Calculated properties

Rh3B (space group Cmcm), (010) surface | r²SCAN | surface energy 2.05 J/m²
Ca$_7$ZnTi$_8$Te$_8$O$_{48}$ (space group #149) | r²SCANh | net magnetic moment 0.00 μB per atom
Cu5Si (space group P-62m), (0001) surface | r²SCAN | adsorption energy of whole NH3 in r2SCAN -0.59 eV
Bi$_5$Ga$_2$O$_{12}$(100) slab (space group #12) | r²SCAN | adsorption energy of whole CH4 in r2SCAN -0.13 eV